Computed values

We ran r²SCAN on a (10-10) slab of Mg3Rh3Ge (R-3m, No. 166) and found that its surface energy is 1.6 J/m2.